First-principles data

first transition state for oxidising the Ge-Se bond of the cluster GeH<sub>2</sub>(OH)-SeGeH<sub>3</sub> (modelling GeSe) with H<sub>2</sub>O<sub>2</sub> in water, 3 further explicit waters, etchant at 1 mol/L, multistep oxidation; at this point: Se-O forms, O-O breaks and 2 H transfers; ωB97M-V/SMD//B3LYP-D4 (remark: probably too high, as this functional overestimates saddles with a long O-O bond); Ge-Se Wiberg bond order (bond to the leaving group) 0.88; intrinsic atomic orbital charge on the central Ge 0.88 e; intrinsic atomic orbital charge on the leaving Se -0.15 e
Co (cobalt) in Fm-3m, tensile loading in the [110] direction, uniaxial stress state; DFT-PBEsol; transverse strain (along [001], at 1% tensile strain) -0.6 %; transverse strain (along [001], at 2.5% tensile strain) -1.5 %; transverse strain (along [001], at 5% tensile strain) -3.4 %
gas-phase protolysis TaCp(CO)4 + HI → TaI(CO)<sub>4</sub> + CpH; r2SCAN-D4//ωB97X-D3(BJ) (remark: the same calculation in ωB97M-V missed its lab check on activation energies; DFT didn't confirm the whole path; part of the path wasn't followed, so the barrier may be higher); transition-state enthalpy at 298 K (relative to the separated reactants, singlet path) 120.6 kJ/mol
HfO2 in P42/nmc, interstitial C; G0W0 from r2SCAN + r2SCAN relaxation energies (remark: a lower state may be missing; the host's gap may be too narrow; not converged with the cell's size; not checked against measurements); transition level above valence band (+2/-2) 3.91 eV
interstitial O near the interface of SiO2 on the polar faces of 4H-SiC, 2.0 Å into the amorphous SiO2 from interface 2, the C face, (000-1), of 4H-SiC against SiO2, bonded to 1 O + 1 Si at charge 0, bonded to 2 Si at charge -2, Fermi level at the VBM of 4H-SiC, against O2 molecules; hybrid DFT (HSE06) (remark: one site in one model; its rebonding leaves an atom further out short of a bond; its depth differs with its charge; not checked against measurements); formation energy (charge -1) 2.59 eV
Ru in P63/mmc, ordered alloy with Be on 1 of 16 Ru sites, neutral Ru15Be cell of symmetry P-6m2, in tension along [0001], other stresses relaxed; RPBE; true tensile stress (at 15% tensile strain) 29.7 GPa; true tensile stress (at 17.5% tensile strain) 28.4 GPa
AlN (aluminum nitride), (C<sub>N</sub>–O<sub>N</sub>) defect complex, charge +1, spin 1/2, about C1 symmetry, nucleus: Al with 2 N at 1.86 to 1.87 Å, 1 C at 1.91 Å and 1 O at 1.96 Å, 1.91 Å from the atom with the most spin; PBEsol on HSE06 geometries (remark: the isotropic part lacks core polarization); isotropic ²⁷Al hyperfine coupling a -26.8 MHz; axial ²⁷Al hyperfine coupling b (A∥ = a + 2b) 0.69 MHz
ZrCp(NMe2)3 adsorbed on hydroxylated rutile SnO2(110), with 4.7 terminal OH and 4.7 bridging OH per nm², molecular adsorption, coverage 0.78 nm⁻²; r2SCAN+rVV10 (remark: the gap nearly closes, so it's sensitive to the cell and method; at best metastable, as a reacted form is lower in r2SCAN+rVV10); shortest hydrogen bond (O-H···N, from the surface's H to the acceptor) 1.99 Å; largest change in Zr-C bond length on adsorption -0.053 Å; largest change in Zr-N bond length on adsorption 0.043 Å; largest change in C-N bond length on adsorption 0.016 Å
amorphous Ga-Zn oxide (Ga:Zn = 1:5), Zn atom (bonded to 4 O; 2.93 Å from the defect) at interstitial H (charge -1; as a hydroxyl; nearest metals Zn at 2.5 Å, Zn at 2.5 Å, Zn at 2.8 Å, Zn at 2.9 Å and Ga at 3.0 Å); DFT (r2SCAN) (remark: such values missed their lab check; a learned potential made the glass; metals trap two of the electrons, and in HSE06 such forms are almost never as stable as charge +1; includes a lasting rearrangement of the glass); quadrupole coupling C_Q of ⁶⁷Zn 12.2 MHz; field-gradient asymmetry η 0.83
Si-substituted BP (F-43m, P-site dopant fraction 3.12%, dopant concentration 1.3×10²¹ cm⁻³), neutral dopants in a periodic supercell, undoped r2SCAN lattice parameters, without SOC; DFT (r2SCAN) (remark: not checked against measurements); number of free holes per dopant 1
interstitial O in amorphous In-Ga oxide (In:Ga = 2:1), at a site where it rests at charge 0 as a peroxide ion, with O bonded to In at 2.18 Å, In at 2.23 Å, In at 2.26 Å, and O bonded to In at 2.17 Å, In at 2.43 Å, In at 2.56 Å; HSE06 (relaxed in HSE06) (remark: a learned potential made the glass; not checked against measurements, and a related check on crystals missed; one site in one model); transition level above valence band (0/-2) 1.58 eV
amorphous oxide of Ga and Zn in the atomic ratio 1:1, Zn atom (bonded to 4 O at 1.93 to 2.14 Å), pristine structure from quench run 7; DFT (r2SCAN) (remark: such values missed their lab check; a learned potential made the glass); quadrupole coupling C_Q of ⁶⁷Zn 28.0 MHz; field-gradient asymmetry η 0.19
bare bixbyite Sc<sub>2</sub>O<sub>3</sub>(111) surface, ligand transfer O* + Hacac → O-H* + acac*, which hands acac to a top Sc atom (originally bonded to 5 O), cell area 1.67 nm²; transition-state theory on HSE06-D3(BJ)//r2SCAN+rVV10 (remark: not checked against measurements; a lower path may exist); log10 of the rate constant of crossing the barrier in s⁻¹ (from the adsorbed state, 150 °C) 12.0
Si0.5Ge0.5(100), with OH on each dimer's Si and H on its Ge, on alternate sides of the row, gain peak (mostly the antisymmetric C-H stretch of CH3 bonded to Si) in the infrared difference spectrum (after less before, reacting groups only, field normal to the surface, 20 cm-1 line width) of the step O-H* + SiMe3(NMe2) → O-SiMe3* + HNMe2, 1.2 nm² cell; r2SCAN+rVV10 (remark: not checked against measurements; one random arrangement of the alloy; the product may have lower forms); infrared intensity gained (per cell, as that of one line of the same height) 9.3 km/mol
an extra Be atom in porous organosilicate glass (SiCOH) with two methyl groups to three Si, charge +1, mean over cells' lowest sites; DFT (r2SCAN) (remark: the glass is a bond-switching model); Bader charge of Be 1.77 e; net spin moment 1 μB
interstitially incorporated Ru in amorphous Y<sub>2</sub>Si<sub>2</sub>O<sub>7</sub>, charge state +3, E<sub>F</sub> at midgap, averaged over the lowest-energy site of each cell; r2SCAN+rVV10 on r2SCAN geometries (remark: not checked against measurements; a learned potential made the glass); solution energy (against a free Ru atom) -2.93 eV
Ge(111) surface whose outermost atoms are each bonded to one terminal H, ordered monolayer of the alkene C6H12 (Ge-H* + R-CH=CH2 → Ge-CH2CH2R*, R = butyl), surface density 3.61 molecules per nm², 1 in each cell; rev-vdW-DF2 (remark: this kind of calculation missed its lab check); monolayer thickness (from the uncoated surface's top atom to the molecules', not counting H) 6.4 Å
Al<sub>3</sub>Sc (scandium trialuminide) in Pm-3m, random distribution of Ga on the Al sublattice, 33% of Al sites, equivalent to 25.0 per 100 total lattice sites; DFT-PBEsol; root-mean-square displacement of the atoms from their lattice sites 0.03 Å; largest principal strain against the perfect crystal at equal volume (in any cell, uncertain by up to 2 points) 0.1 %
diamond (carbon), Fe<sub>C</sub> center, charge +1, spin 1/2, about D2d symmetry, nucleus: C with 3 C at 1.51 Å and 1 Fe at 1.75 Å, 1.75 Å from the atom with the most spin, mean of 4 alike; hybrid DFT (HSE06); isotropic ¹³C hyperfine coupling a -26.8 MHz; axial ¹³C hyperfine coupling b (A∥ = a + 2b) -4.09 MHz; net spin on the atom (in its Voronoi cell) -0.056 electrons; net s spin on the atom (in its PAW sphere) -0.005 electrons; net p spin on the atom (in its PAW sphere) -0.046 electrons
La<sub>2</sub>Si<sub>2</sub>O<sub>7</sub> in non-crystalline form, reaction La-O + NH3 → La-NH2 + H-O of one molecule with one La-O bond, at one representative 2.43 Å La–O bond, attacked La coordinated by 8 O, leaving O by 1 Si and 2 La at 108° and 157° to that bond; r2SCAN+rVV10 (remark: this method missed its lab check on reaction energies; a learned potential made the glass; other bonds change too; the search is unsure in glasses with a metal; includes a lasting rearrangement of the glass); free energy of reaction (each gas at 1 bar, 25 °C) 1.51 eV; free energy of reaction (each gas at 1 bar, 400 °C) 2.17 eV; free energy of reaction (each gas at 1 bar, 900 °C) 3.00 eV
amorphous indium gallium zinc oxide with an atomic ratio of In:Ga:Zn = 5:1:6, Zn atom (bonded to 4 O; 3.37 Å from the defect) at interstitial H (charge -1; as a hydroxyl; nearest metals Zn at 2.6 Å, In at 2.7 Å, Ga at 2.8 Å, Zn at 2.8 Å and In at 2.8 Å); LAK on r2SCAN geometries (remark: such values missed their lab check; a learned potential made the glass; it may ionize in a larger cell; metals trap two of the electrons, and in HSE06 such forms are almost never as stable as charge +1); quadrupole coupling C_Q of ⁶⁷Zn 21.0 MHz
H_i in a-In-Ga-Sn-O (In:Ga:Sn = 4:1:1), site mean; hybrid DFT (HSE06) (remark: a learned potential made the glass; not checked against measurements; the RPA puts such levels lower in energy); transition level below conduction band (+1/-1, counting only the hydride at -1) -1.38 eV
amorphous SiO<sub>2</sub> surface carrying 4.1 × 10¹⁴ OH/cm², band of the Si-O stretch of O bonded to Hf and Si (one mode per cell) at the reacting site after the step O-H* + O-Hf(OMe)3* → (O)2Hf(OMe)2* + MeOH (earlier: Hf(OMe)4 monomer binds at O-H and loses OMe as MeOH), simulation cell of 1.5 nm²; DFT-PBEsol (remark: one small patch, and a learned potential made the glass; the product may have lower forms); mean length of the stretching bonds 1.603 Å
bilayer of WSiGeN4 (N-Ge-N-W-N-Si-N from the bottom) on WSi2N4 in AbBcBbA CbBaBbC stacking, stacking notation starts at the bottom, capitals mark anions, common in-plane lattice imposed on the layers; optB86b-vdW (remark: not checked against measurements); energy relative to AbBcBbA BaAcAaB stacking 35.71 meV per unit cell; interlayer spacing between the facing atomic planes 3.043 Å; electrostatic potential step (vacuum above minus below) 520.2 mV; interlayer shear mode of rigid layers 8.6 cm-1; interlayer breathing mode of rigid layers 24.9 cm-1
bixbyite In2O3 in Ia-3, Ti on In's site next to a vacancy of In, charge -2, on the In site with 6 O at 2.18 Å and the In site with 6 O at 2.13 to 2.23 Å; DFT (r2SCAN) (remark: such values missed their lab check, which had only other elements); initial-state In 3d binding-energy shift from the perfect crystal (one atom 2.8 Å from the defect's centre) -0.75 eV; initial-state In 3d binding-energy shift from the perfect crystal (one atom 2.9 Å from the defect's centre) -0.68 eV; initial-state In 3d binding-energy shift from the perfect crystal (mean over 2 atoms 4.4 Å from the defect's centre) -0.99 eV; initial-state In 3d binding-energy shift from the perfect crystal (one atom 5.0 Å from the defect's centre) -1.01 eV
second transition state of Ga-N bond breaking during aqueous etching of GaN with HCl (modeled by the GaCl<sub>2</sub>(H<sub>2</sub>O)-NH<sub>2</sub> cluster), 3 further explicit waters, etchant at 1 mol/L, its parts already together, a path on which the metal first binds the new group; at this point: Ga-N breaks and H transfer; B3LYP-D4/C-PCM; Ga-N distance (bond to the leaving group) 2.785 Å; magnitude of the imaginary frequency 185 cm-1
cation-codoped polar orthorhombic Hf<sub>0.5</sub>Zr<sub>0.5</sub>O<sub>2</sub> containing Sr (3.12% of cation sites) and Ta (6.25% of cation sites), unstressed, one Zr<sub>15</sub>Hf<sub>14</sub>Ta<sub>2</sub>SrO<sub>64</sub> SQS, uniform polarization inversion, SA-type oxygen displacement across the cation planes, Pbcm structure on the path; HSE06 on r2SCAN+rVV10 geometries; calculated band gap (at the transition state) 5.19 eV
Cu<sub>3</sub>Sn intermetallic in Pmmn, D0ₐ-type (b < c < a), uniaxial tensile stress along [001]; DFT (r2SCAN); distance between the Cu-Cu neighbours that the load stretches most (at 12.5% tensile strain) 3.446 Å; distance between the Cu-Cu neighbours that the load stretches most (at 15% tensile strain) 3.540 Å; distance between the Cu-Cu neighbours that the load stretches most (at 16.2% tensile strain) 3.589 Å; distance between the Cu-Cu neighbours that the load stretches most (at 17.5% tensile strain) 3.638 Å
cyclo[C(CH<sub>3</sub>)(O)CHCHCHCH]* → (MeCp)* + O* on the Pt(111) surface; rev-vdW-DF2 (remark: not checked against measurements); reaction energy (each species adsorbed separately) -0.17 eV
am-InGaZnO<sub>4</sub>, O atom (bonded to 2 In, 1 Ga and 1 Zn; 3.65 Å from the defect) at an O vacancy with one H 2.3 Å away (charge -1; as H on metal; the missing O was bonded to 1 In and 2 Ga; the metals nearest to the vacant site are Ga at 1.5 Å, Zn at 1.6 Å, Zn at 2.3 Å, Ga at 2.5 Å and Ga at 3.0 Å); HSE06 on r2SCAN geometries (remark: such values missed their lab check; a learned potential made the glass; metals trap two of the electrons, and in HSE06 such forms are almost never as stable as charge +1); quadrupole coupling C_Q of ¹⁷O -1.26 MHz
ZrO<sub>2</sub> in the antipolar Pbca phase with Mg substituting on 3.12% of cation sites and O-site vacancies on 1.56% (compensating) plus 3.12% (uncompensated) of O sites, zero external stress, random alloy modelled by one Zr<sub>31</sub>MgO<sub>61</sub> SQS; DFT (LDA) (remark: not checked against measurements); shortest edge of the pseudocubic cell 4.983 Å; middle edge of the pseudocubic cell 5.019 Å; longest edge of the pseudocubic cell 5.198 Å
•Ge≡Ge3 defect near the GeO<sub>2</sub>/Ge(001) interface, 1.5 Å into the Ge from interface 2, total charge -1, reaction: Ge-H → bare Ge + H in a nearby bond; r2SCAN + transition-state theory with a kT/h prefactor (remark: one path at one site in one model; the bonds that change differ from those named; the products have a lower arrangement; not checked against measurements); log10 of the zero-point-corrected reverse rate per second (at 125 °C) 10.3; log10 of the zero-point-corrected reverse rate per second (at 400 °C) 11.6